compound, case, functional, pre-kick mean O-Hf bond length to the surface [angstrom], pre-kick Bader charge of the kicked O [e], mean partial charge from Bader analysis on the hafnium attached to it before momentum transfer [e]
"monoclinic HfO2(-111) after chlorination, with terminal and bridging Cl densities of 2.3 and 6.9 per nm²", "recoil ejection of O from the surface, PKA: O with 4 O–Hf bonds to the surface, depth from topmost atom: 3.14 Å, direction: outward normal, cell: 1.31 nm², temperature: 0 K", r2SCAN meta-GGA, 2.20, -1.33, 2.58